When MoBiSrLiO6 (R3) is calculated with DFT-r2SCAN, the formation energy is -2.20 eV/atom.